Calculated properties

pristine Pt(111), surface Pt atom (bonded to 9 Pt, and to Mo of the adsorbate; level with the adsorbate-free surface's top heavy atom) beside the adsorbed product of the step MoO2Cl2 → MoO2Cl* + Cl*, adsorbate coverage of 0.94 per nm² by r²SCAN ΔSCF on r²SCAN+rVV10 geometries (remark: its lab check passed, but had no case like this; the program warned about the relaxation's electronic state; the product may have lower forms) → Fermi-referenced Pt 4f7/2 XPS binding energy calibrated to a single measured peak 70.72 eV, Pt 4f7/2 chemical shift referenced to the substrate's own Pt 4f7/2 line -0.34 eV, initial-state contribution to the Pt 4f7/2 core-level shift relative to the substrate peak -0.50 eV, core-hole screening contribution to the Pt 4f7/2 BE shift relative to the substrate signal 0.16 eV